First-principles data

When BiRuO<sub>5</sub> [P2<sub>1</sub>, no. 4] is calculated with r2SCAN+rVV10, the ρ is 6.65 g cm⁻³, the energy above the convex hull of competing phases is 135 meV/atom and the cohesive energy is 4.30 eV atom⁻¹.

We ran r2SCAN on MnFe6Ni [P-6m2] and found that its ρ is 7.71 g cm⁻³, its energy above the convex hull of competing phases is 222 meV/atom, its cohesive energy is 4.33 eV atom⁻¹ and its density of states at the Fermi energy is 0.62 per eV per atom.

When MgAuAl<sub>2</sub> [Cmcm, no. 63] is calculated with r2SCAN, the ρ is 6.37 g cm⁻³, the cohesive energy is 3.48 eV atom⁻¹ and the density of states at the Fermi energy is 0.309 per eV per atom.

We ran r2SCAN+rVV10 on Ti<sub>2</sub>Ni<sub>3</sub>As<sub>4</sub> [P6<sub>3</sub>mc, no. 186] and found that its ρ is 6.94 g cm⁻³, its energy above the convex hull of competing phases is 126 meV/atom, its cohesive energy is 4.64 eV atom⁻¹ and its density of states at the Fermi energy is 0.47 per eV per atom.

When isokite (CaMg(PO<sub>4</sub>)F) is calculated with r2SCAN, the ρ is 3.26 g cm⁻³, the energy above the convex hull of competing phases is -6 meV/atom and the cohesive energy is 5.66 eV atom⁻¹. As measured, it has a density of 3.27 g/cm³ (isokite).

We ran r2SCAN on CeFeAl<sub>3</sub>Si [P2<sub>1</sub>/m, no. 11] and found that its ρ is 4.88 g cm⁻³, its energy above the convex hull of competing phases is 135 meV/atom, its cohesive energy is 4.35 eV atom⁻¹ and its density of states at the Fermi energy is 0.78 per eV per atom.

When InSbSe3 [R3m] (no spin) is calculated with r2SCAN+rVV10, the ρ is 5.51 g cm⁻³ and the cohesive energy is 3.14 eV atom⁻¹. When InSbSe3 (α, orthorhombic) is measured, the density is 6.07 g/cm³.

When ScCoNi<sub>3</sub>As<sub>4</sub> [Pm, no. 6] is calculated with r2SCAN+rVV10, the ρ is 7.16 g cm⁻³, the energy above the convex hull of competing phases is 90 meV/atom, the cohesive energy is 4.52 eV atom⁻¹ and the density of states at the Fermi energy is 0.53 per eV per atom.

We ran r2SCAN on Ag<sub>2</sub>GaBO<sub>4</sub> [R-3m, no. 166] and found that its ρ is 5.87 g cm⁻³, its energy above the convex hull of competing phases is 220 meV/atom and its cohesive energy is 4.60 eV atom⁻¹.

When TaVWCrAgAl [P4mm, no. 99] is calculated with r2SCAN, the ρ is 10.52 g cm⁻³, the energy above the convex hull of competing phases is 58 meV/atom, the cohesive energy is 5.20 eV atom⁻¹ and the density of states at the Fermi energy is 0.35 per eV per atom.

We ran r2SCAN+rVV10 on CSb<sub>3</sub> [Pmma, no. 51] and found that its ρ is 5.52 g cm⁻³, its energy above the convex hull of competing phases is 305 meV/atom, its cohesive energy is 3.72 eV atom⁻¹ and its density of states at the Fermi energy is 0.23 per eV per atom.

When ScRuMoO6 [Cmm2] is calculated with r2SCAN, the ρ is 5.55 g cm⁻³, the energy above the convex hull of competing phases is 85 meV/atom, the cohesive energy is 5.92 eV atom⁻¹ and the density of states at the Fermi energy is 0.17 per eV per atom.

When Al₂BiSe₅ [C2/m] is calculated with r2SCAN+rVV10, the ρ is 5.05 g cm⁻³, the energy above the convex hull of competing phases is 101 meV/atom, the cohesive energy is 3.60 eV atom⁻¹ and the density of states at the Fermi energy is 0.07 per eV per atom.

When Si<sub>2</sub>CO<sub>6</sub> [R-3, no. 148] is calculated with r2SCAN, the ρ is 2.06 g cm⁻³, the energy above the convex hull of competing phases is 20 meV/atom and the cohesive energy is 6.23 eV atom⁻¹.

When SrCu3O3 [C2/m] is calculated with r2SCAN, the ρ is 6.01 g cm⁻³, the energy above the convex hull of competing phases is 39 meV/atom, the cohesive energy is 4.43 eV atom⁻¹ and the density of states at the Fermi energy is 0.09 per eV per atom.

When BaLaMgF<sub>7</sub> [P-1, no. 2] (spin polarisation off) is calculated with r2SCAN+U, the ρ is 4.92 g cm⁻³.

We ran r2SCAN on Al<sub>2</sub>Ge [Cmcm, no. 63] and found that its ρ is 3.60 g cm⁻³, its energy above the convex hull of competing phases is 82 meV/atom, its cohesive energy is 3.61 eV atom⁻¹ and its density of states at the Fermi energy is 0.33 per eV per atom.

When ordered Hg<sub>0.6</sub>Cd<sub>0.4</sub>Te [P3m1, no. 156] is calculated with r2SCAN+rVV10, the ρ is 7.01 g cm⁻³, the energy above the convex hull of competing phases is 0 meV/atom, the cohesive energy is 2.04 eV atom⁻¹ and the density of states at the Fermi energy is 0.00 per eV per atom.

When Mg<sub>2</sub>Mn<sub>3</sub>Ga [R-3m, no. 166] is calculated with r2SCAN, the ρ is 4.58 g cm⁻³, the energy above the convex hull of competing phases is 45 meV/atom, the cohesive energy is 2.73 eV atom⁻¹ and the density of states at the Fermi energy is 0.64 per eV per atom.

When Li<sub>8</sub>LuScTi<sub>4</sub>Te<sub>13</sub> [P3m1, no. 156] is calculated with r2SCAN, the ρ is 5.26 g cm⁻³, the energy above the convex hull of competing phases is 50 meV/atom, the cohesive energy is 3.65 eV atom⁻¹ and the density of states at the Fermi energy is 0.24 per eV per atom.

When Th<sub>2</sub>Tc<sub>2</sub>Ga [Immm, no. 71] is calculated with r2SCAN, the ρ is 10.99 g cm⁻³, the energy above the convex hull of competing phases is 91 meV/atom, the cohesive energy is 5.69 eV atom⁻¹ and the density of states at the Fermi energy is 0.91 per eV per atom.

We ran r2SCAN on Zn<sub>3</sub>BN<sub>3</sub> [P-6, no. 174] and found that its ρ is 4.58 g cm⁻³, its energy above the convex hull of competing phases is 211 meV/atom and its cohesive energy is 3.77 eV atom⁻¹.

We ran r2SCAN on Zr<sub>4</sub>VMn<sub>6</sub>Si [P-3m1, no. 164] and found that its ρ is 6.43 g cm⁻³, its energy above the convex hull of competing phases is 62 meV/atom, its cohesive energy is 4.57 eV atom⁻¹ and its density of states at the Fermi energy is 0.63 per eV per atom.

We ran r2SCAN on double perovskite Ba<sub>2</sub>YMoO<sub>6</sub> and found that its ρ is 6.23 g cm⁻³, its energy above the convex hull of competing phases is -19 meV/atom and its cohesive energy is 6.16 eV atom⁻¹.